DFT (r2SCAN) gives BiRbSn (P63mc, #186) an arithmetic mean of the Voigt and Reuss shear moduli of 12.44 GPa, an E_VRH of 31.29 GPa, a C11 of 40.66 GPa, a C12 of 16.44 GPa, a C13 of 12.59 GPa and a C33 of 31.34 GPa.

MACE-MPA-0 (machine-learned potential) gives Hf3InO (Cmcm, #63) an arithmetic mean of the Voigt and Reuss shear moduli of 58.67 GPa, an E_VRH of 154.1 GPa, a polycrystalline Poisson's ratio ν (Hill average) of 0.313, a polycrystalline longitudinal sound velocity of 4.138 km s⁻¹, a transverse acoustic velocity v_T in polycrystalline form of 2.160 km s⁻¹ and an elastic Debye temperature θ_D of 276.6 K.

DFT (r2SCAN) predicts that Zr4VGe3 (I4/mcm) has an average volume per atom of 18 Å³/atom.

DFT-PBEsol gives FeNi6W (P4/mmm, #123) (P = 10 GPa) a magnetic moment per atom of 0.6 Bohr magnetons per atom.

r2SCAN+rVV10 predicts that CoIrSi2W2 (R-3m, #166) has a D(E) averaged from about 0.2 eV below to about 0.2 eV above E_F of 0.583 states/eV per atom.

DFT (r2SCAN) predicts that CuGaPtZn (F-43m, #216) has an average volume per atom of 14 Å³/atom.

MN12-SX gives RuY (Pm-3m, #221) (-0.75% uniaxial strain parallel to [111]) a computed band-gap energy of 0.0 eV.

hybrid DFT (HSE06) gives ordered In0.25Al0.75P (Amm2, #38) a theoretical density of 3.064 g cm⁻³, a mean nearest-neighbor separation of 2.386 Å, a unit-cell parameter a of 3.940 Å, a unit cell dimension b of 7.885 Å, a c of 11.15 Å and a mean bond length between the In site and its 4 nearest neighbours of 2.504 Å.

r2SCAN+D3(BJ)-ATM predicts that Ti3Al (P63/mmc) (-1.2% biaxial strain in the (10-10) plane) has an energy difference ΔE with respect to the unstrained lattice of 3.355 meV/atom and an average in-plane stress (tensile positive) of -2.855 GPa.

PET-OMat-S (machine-learned potential) gives AsCdCs2H (P21/m, #11) a bulk modulus B_0 of 13 GPa.

TPSS gives La2PPt8 (Amm2, #38) (+2.4% uniaxial strain parallel to [100]) a D(E) averaged from about 0.4 eV below to about 0.4 eV above E_F of 0.467 states/eV per atom.

DFT (r2SCAN) gives LaTaN2O (Fmmm) (-1.5% uniaxial strain along [100]) (remark: doubtful) a conduction-band effective mass of 0.39 m_0.

OFR2 gives YCoOsGe2 (I-4m2) a D(E) averaged from about 0.2 eV below to about 0.2 eV above E_F of 0.437 states/eV per atom.

HSE12s predicts that Fe2Pb3Rh8SnZn2 (I4/mmm, #139) (-0.8% uniaxial strain parallel to [001]) (remark: doubtful: the cells may be in different spin or electronic states, so their differences needn't come from the stated change) has a magnetic moment per atom of 0.5 Bohr magnetons per atom.

DFT (r2SCAN) gives Pb4Zn2Se5Te (P3m1) a theoretical density of 6.137 g cm⁻³, a mean nearest-neighbor separation of 2.728 Å, a unit-cell parameter a of 4.149 Å, a c of 26.90 Å and a mean bond length between the Pb site and its 4 nearest neighbours of 3.028 Å.

optPBE-vdW gives Co2Cu2Ni (P1) a D(E) averaged from about 0.4 eV below to about 0.4 eV above E_F of 1.051 states/eV per atom, a spin polarization near the Fermi level of -63.22 % and a highest spin magnetic moment among all atomic sites of 1.558 μB.